First-principles data

Task: estimate the r2SCAN result for GaSb (space group F4̄3m) ([111] compression with full transverse and shear relaxation) (remark: past the first instability in r2SCAN).
Answer: min. phonon freq. (16% compressive strain, small-supercell q-points, excl. Γ acoustic modes, imaginary if < 0) -0.41 THz and min. phonon freq. (18% compressive strain, small-supercell q-points, excl. Γ acoustic modes, imaginary if < 0) -0.71 THz

Q: What does r2SCAN give for SiC (space group F4̄3m) (biaxial tension, εxx = εyy, σzz = 0, z ⊥ (100))?
A: The lowest phonon frequency at 24% biaxial strain (small-supercell wavevectors, translational modes excluded, negative if imaginary) is 5.19 THz.